Calculated properties

Calculations on HfZrPt4Zn2 (P4/mmm) with r2SCAN yield an EFG V_zz (Hf) of -4.26 ×10²¹ V/m², a Hf quadrupolar coupling constant C_Q (absolute value) of 347 MHz and a position of the highest-frequency peak in the hafnium NQR spectrum of 74.3 MHz.
Calculations on Yb2Pt2Pb (P4/mbm) with r2SCAN yield a N(E_F) with SOC of 1.77 per eV per atom.
Calculations on TbBi2O4I (P4/mmm) with HSE06 (remark: 4f levels left out) yield a calculated band-gap energy (incl. SOC) of 1.73 eV and a calculated smallest same-k valence-to-conduction gap with SOC of 1.98 eV.
With HSE06 + spin-orbit coupling, we obtain for electrons as charge carriers in Sb2Te2Se (R3m) a thermopower S with 1e+18 carriers/cm³ at 900 K of -16 μV/K.
With HSE06, we obtain for Tl3Fe2Cl8 (P-1) a max abs(m) in Fe atomic spheres of 4.06 μ_B and a max abs(m) in Cl atomic spheres of 0.17 μ_B.
Calculations on BaYCuTeSe2 (Cmcm) with r2SCAN + spin-orbit coupling (remark: The undoped crystal's own electrons and holes change the coefficient by 10 μV/K or more up to 10¹⁸ per cm³ at 900 K, and the second set's often at heavier doping and lower temperature too. Those values hang on the gap, and on giving electrons and holes the same relaxation time. r2SCAN usually makes a gap too narrow. HSE06 gives these bands a gap of 1.32 eV) yield an intrinsic S_aa(600 K) of -5 μV/K.
Calculations on the 193Ir Mössbauer spectrum of VCrIr2 (P4/mmm) with r2SCAN yield a Mössbauer quadrupole splitting of iridium of 1.75 mm/s, an EFG V_zz (Ir) of 11.3 ×10²¹ V/m² and an EFG asymmetry parameter η at the Ir site of 0.12.
Calculations on the 193Ir Mössbauer spectrum of Ru7IrO16 (Immm) with r2SCAN yield a Mössbauer quadrupole splitting of iridium of -3.48 mm/s, an EFG V_zz (Ir) of -20.2 ×10²¹ V/m² and an EFG asymmetry parameter η at the Ir site of 0.86.